amorphous Ga2O3, reaction Ga-O + HBr → Ga-Br + H-O of one molecule with one Ga-O bond, mean over 3 typical bonds; r2SCAN on r2SCAN+rVV10 geometries (remark: the same calculation in r2SCAN+rVV10 missed its lab check on reaction energies; a learned potential made the glass; the search is unsure in glasses with a metal; many such bonds gave no path; at some sites the attacked bond doesn't fully break; at some sites it includes a lasting rearrangement of the glass); ΔE_rxn (vs. free molecule + empty glass, negative = favourable): 1.85 eV
amorphous HfO2 with an OH surface density of 6.7 per nm², recoil ejection of O from the surface, T = 0 K, cell area A = 1.19 nm², outward recoil ⊥ surface, O bound to 3 substrate Hf atoms, height −3.17 Å relative to the topmost atom; HSE06 on r2SCAN geometries (remark: not checked against measurements; a learned potential made the glass); neutral O removal energy at frozen geometry: 9.46 eV
the reactant complex of the gas-phase ligand exchange ScBr3 + SiH2Cl2 → ScHBr2 + SiHBrCl2, singlet; ωB97X-D3(BJ); S − ΣS(free reactants) at 298 K, 1 bar: -152.9 J/(mol K); Sc···Cl separation in the additional bonding contact between the reactants: 2.56 Å; MBO of the extra Sc–Cl bond between the two reactants: 0.42; Hirshfeld charge of the first reactant fragment: -0.25 e
HF adsorbed on Al/Cu-terminated η2-CuAl(001) (axes b < c < a); rev-vdW-DF2; adsorption-induced change in zero-point energy: 0.01 eV; q_ads (Bader): -0.23 e; adsorption-induced work function change at a coverage of one adsorbate per 1.23 nm²: 0.03 eV; upper end of the adsorbate's harmonic vibrational spectrum: 2568 cm^-1
a free-standing (100) film of 6 cation layers cut from polar orthorhombic (Pca21) HfO2, polar axis c, 1×2 cell, bare, doped with 1 La for Hf and 1 interstitial H per 51 Å² cell, dopants in the second cation layer; r2SCAN+rVV10 (remark: not checked against measurements; includes a lasting rearrangement of the host; includes a move of the H to the surface); average bond-vector distortion on doping, cation layer 1 counted from the dopant side: 0.98 Å; average bond-vector distortion on doping, cation layer 2 counted from the dopant side: 0.48 Å; average bond-vector distortion on doping, cation layer 3 counted from the dopant side: 0.13 Å; average bond-vector distortion on doping, cation layer 4 counted from the dopant side: 0.04 Å; average bond-vector distortion on doping, cation layer 5 counted from the dopant side: 0.02 Å; average bond-vector distortion on doping, cation layer 6 counted from the dopant side: 0.01 Å
vapor-phase exchange reaction of Ti(CH3)Cl3 with SiH3N(CH3)2 yielding Ti(N(CH3)2)Cl3 and SiH3CH3; PBE0-D3(BJ)//ωB97X-D3(BJ) (remark: not checked against measurements); activation enthalpy at 298 K relative to the separated reactants on the singlet surface: 47.0 kJ mol⁻¹
F_O defect in a-In-Ga-O (In/Ga = 2/1), site mean; r2SCAN + transition-state theory (remark: a learned potential made the glass; not checked against measurements; a lower hop is often missed; one hop doesn't show how mobile it is); log10 of the lowest-barrier hop rate per second, charge +1, F moving to another site, at 100 °C: -5.8; log10 of the lowest-barrier hop rate per second, charge +1, F moving to another site, at 250 °C: -0.3; log10 of the lowest-barrier hop rate per second, charge +1, F moving to another site, at 400 °C: 2.7
(2×1) phase of H-capped Si(001), reaction GeH3SiH3(g) + H* → SiH3* + GeH4(g) (exchange with a surface group; the molecule's Si atom gives one of its own H atoms to the leaving group, and takes the surface's) at a surface Ge atom next to Si, 2.36 nm² surface cell; r2SCAN+rVV10 (remark: its k-points omit Γ, so the gap may be too wide); energy of the slab's highest occupied state with respect to vacuum prior to reaction: -5.38 eV; pre-reaction slab LUMO (vs. vacuum): -3.39 eV; highest occupied level of the slab relative to the vacuum level after the reaction and removal of any gaseous product: -5.37 eV
InGaZnO4 in the amorphous phase, Zn atom (with a share of the trapped electrons; neighbours O at 1.94, 2.02 and 2.11 Å; nearest metal Ga at 2.58 Å; 1.56 Å from the defect) at an O vacancy with one H 2.3 Å away (charge -1; as H on metal; the missing O was bonded to 1 In and 2 Ga; the metals nearest to the vacant site are Ga at 1.5 Å, Zn at 1.6 Å, Zn at 2.3 Å, Ga at 2.5 Å and Ga at 3.0 Å); r2SCAN (remark: not checked against measurements; a learned potential made the glass; metals trap two of the electrons, and in HSE06 such forms are almost never as stable as charge +1; without the cell's charged background, about 0.2 eV higher per unit of positive charge; with the core hole its sign may differ); initial-state contribution to the Zn 1s binding energy shift from the average over Zn atoms in the defect-free film: 0.49 eV; initial-state ΔBE(Zn 1s) vs. the same atom without the defect: 0.65 eV
an O vacancy with added S near the interface of amorphous SiO2 on amorphous InGaZnO4, 3.3 Å into the amorphous InGaZnO4 from interface 1; r2SCAN (remark: one site in one model; a metastable level in HSE06; the glass itself may hold the carrier; includes a wider rearrangement of the stack; an unsure charge correction; its depth differs with its charge; the same calculation in HSE06 missed its lab check); Fermi level above the amorphous InGaZnO4 VBM at which charge states +3 and +2 have equal formation energy: 0.55 eV
wurtzite-type AlN with calcium substituted on 16.7% and zirconium on 16.7% of the cation sites, (0001) film, biaxial strain ε = 0%, one Al32Ca8Zr8N48 quasirandom cell, lowest-lying unconstrained +P to −P path found, 48 f.u.; HSE06 on r2SCAN+rVV10 geometries (remark: not checked against measurements); ΔEsw (switching barrier): 25.6 meV per formula unit
the aqueous reaction NH2OH + Si(GeH3)4 → Si(GeH3)3(ONH2) + GeH4, undissociated molecules at 1 mol/L in pure water, no explicit solvent; PBE0-D3(BJ)/SMD//B3LYP-D4 (remark: checked against only a few measurements); free energy of reaction ΔGr (T = 25 °C): -14.3 kJ mol⁻¹
Pd(111) + 15.3 F/nm² (adsorbed on the bare surface), surface unit cell of 0.79 nm²; RPBE//r2SCAN+rVV10 (remark: a rebuilt layer, which a real surface needn't reach; its electronic state is in doubt; r2SCAN+rVV10 missed its lab check on level shifts; r2SCAN+rVV10's magnetism here may be an artefact); WF: 6.29 eV; shift in work function (ΔΦ) caused by the surface modification: 1.26 eV
amorphous phase of In-Ga-Zn-O with 1:4:1 cation stoichiometry, O atom (bonded to 2 In and 2 Ga; 3.28 Å from the defect) at an O vacancy (charge 0; the missing O was bonded to 3 Ga; nearest metals Ga at 1.5 Å, Ga at 1.7 Å, Ga at 2.5 Å, Ga at 3.3 Å and Ga at 3.5 Å); HSE06 on r2SCAN geometries (remark: such values missed their lab check; a learned potential made the glass); C_Q (e²qQ/h) of ¹⁷O: 3.28 MHz
TiC (Fm-3m), indium diffusing by the vacancy mechanism, C-site species + V_C pair, chemical-potential range cut off by elemental precipitation or spontaneous vacancies, stability against other compounds not imposed; PBEsol on r2SCAN geometries (remark: the same calculation in r2SCAN missed its lab check; diffusion in real samples may be far faster); activation energy of diffusion with equilibrium vacancies, Ti-rich: 2.95 eV; activation energy of diffusion with equilibrium vacancies, C-rich: 3.61 eV
dimerized Si(100) (2×1) with a monolayer of F, one on each dimer atom, surface Si atom (bonded to H and 3 Si; 1.5 Å below the adsorbate-free surface's top heavy atom) beside reacted trisilylamine (split into FH8NSi3 (with F from the slab, with no bond to the surface) and H (on Si)), coverage 0.85 × 10¹⁴ cm⁻²; r2SCAN+rVV10 (remark: other products may be lower); interatomic distance between bonded Si and H atoms: 1.48 Å; shortest Si–Si bond length: 2.35 Å; longest Si–Si bond length: 2.41 Å
single-layer MoS2 nanosheet, one impact of a neutral 25 eV Kr atom, normally incident, aimed 1.44 Å from one top-layer S atom and 1.89 Å from another, substrate temperature 0 K, depths relative to the highest substrate atom, negative above it; r2SCAN molecular dynamics (remark: one trajectory, not a mean); change in potential energy ΔU at t = 1.3 fs: -0.03 eV; change in potential energy ΔU at t = 9.8 fs: 0.10 eV; change in potential energy ΔU at t = 18.5 fs: 0.97 eV; change in potential energy ΔU at t = 27.4 fs: 4.17 eV; change in potential energy ΔU at t = 37.6 fs: 9.88 eV; change in potential energy ΔU at t = 54.3 fs: 16.15 eV
reaction HfCp(NH)Cl2* → HfCp(NH)Cl* + Cl* on Hf/N-terminated HfN(100); rev-vdW-DF2 (remark: this method missed its lab check); activation energy (Ea) relative to the adsorbed reactant state: 0.07 eV
yttrium-doped Hf0.5Zr0.5O2 in the polar Pca2_1 phase, Y on 12.5% of cation sites with compensating V_O on 3.12% of O sites, ε = 0% (biaxial), (001) film, Hf14Zr14Y4O62 SQS supercell, uniform P reversal, oxygen moving across the cation planes via a Pbcm structure; HSE06 on r2SCAN+rVV10 geometries; calculated band-gap energy (at the transition state): 4.75 eV
indium interstitial close to the amorphous Al2O3/amorphous InGaZn4O7 interface, on the a-InGaZn4O7 side, 0.7 Å from interface 2, bonds to O: 5 at charge +3, 5 at charge +1; HISS (remark: one site in one model; shallow levels aren't counted; includes a wider rearrangement of the stack; the defect moves or rebonds away from this site); stable defect charge from VBM to CBM of amorphous InGaZn4O7: 3 e
bilayer of GaSe-type GaInSe2 (Se-Ga-In-Se from the bottom) on ZrSe2 in AbC AbbA stacking, stacking listed bottom to top, anions in uppercase, layers strained to a common in-plane lattice constant; rev-vdW-DF2 (remark: not checked against measurements; sensitive to the choice of valence shells); interlayer distance between facing atomic planes: 3.018 Å
cubic BN, tungsten interstitial, neutral defects, 1 × 10²⁰ cm⁻³, 300 K, RTA; r2SCAN + T-matrix and Boltzmann transport (remark: this method missed its lab check); vibrational frequency below which modes carry 50% of the phonon heat flux: 11 THz; MFP at the 50% point of the phonon thermal conductivity accumulation function: 34 nm
dangling bond on twofold Hf-coordinated O with H added near the interface between amorphous HfO2 and a WS2 monolayer, within non-crystalline HfO2, 1.2 Å from interface no. 1; HISS (remark: one site in one model; a lower structure may be missing; not checked against measurements); energy released on binding a free H atom, with the defect in charge state 0 both before and after: 5.32 eV; passivation energy relative to a free H atom (positive for binding), EF at the valence-band edge of monolayer WS2: 5.04 eV; Eb (>0 bound, free H atom reference) at midgap EF in ML WS2: 3.97 eV; Eb (>0 bound, free H atom reference) with EF at the CBM of ML WS2: 2.89 eV
the reaction SiHCH3* → CH3* + SiH* on Si-terminated Mo5Si3(110); optB88-vdW//rev-vdW-DF2 (remark: not checked against measurements); energy change of the surface reaction, each species adsorbed on its own: 0.24 eV